First-principles data

a-GaZnO (Ga:Zn = 1:5), Zn atom (with a share of the trapped electrons; neighbours O at 2.01 and 2.04 Å; H at 1.77 Å; nearest metal Ga at 2.41 Å; 1.25 Å from the defect) at an O vacancy with one H 2.3 Å away (charge -1; as H on metal; the missing O was bonded to 1 Ga and 3 Zn; the metals nearest to the vacant site are Zn at 1.3 Å, Ga at 1.5 Å, Zn at 2.0 Å, Zn at 2.4 Å and Zn at 3.5 Å)
functional: r²SCAN
remark: a learned potential made the glass; metals trap two of the electrons, and in HSE06 such forms are almost never as stable as charge +1
defect-induced increase in the s-electron population of the atom's sphere: 0.10

hexagonal Re (P6<sub>3</sub>/mmc, No. 194), in shear on (0001) along [2-1-10], other stresses relaxed
functional: GGA-PBEsol
remark: in r2SCAN the structure is unstable, or nearly so, even before it's strained
true shear stress at a shear strain of 15.8%: 18.0 GPa
true shear stress at a shear strain of 17.5%: 17.1 GPa

fluorine-passivated Si(100)-2×1 surface with one fluorine atom on each dimer atom, etch step (*Si)2(*SiF)SiF + Cl2(g) → (*Si)2SiClF + *SiClF (Cl2 breaking the Si-Si dimer bond), 1.18 nm² cell
functional: HSE06-D3(BJ)//r2SCAN+rVV10 with a ωB97M-V cluster correction
remark: r2SCAN+rVV10 missed its lab check on barriers; a lower path may exist; for an etchant aimed at that atom, though a free one may go elsewhere
energy barrier from the adsorbed reactants to the transition state: 0.80 eV
energy of the transition state with respect to the infinitely separated reactants: 0.60 eV
overall reaction barrier, taken as the greatest climb from any state to one after it: 0.80 eV

a-GaZnO (Ga:Zn = 2:1), Zn atom (bonded to 4 O; 3.21 Å from the defect) at interstitial H (charge -1; as H on metal; nearest metals Ga at 1.6 Å, Zn at 1.8 Å, Ga at 2.9 Å, Ga at 3.2 Å and Zn at 3.2 Å)
functional: r²SCAN
remark: such values missed their lab check; a learned potential made the glass; usually not the lowest form at this charge
electric quadrupole interaction constant C_Q(⁶⁷Zn): -16.7 MHz
asymmetry parameter η of the electric field gradient tensor: 0.76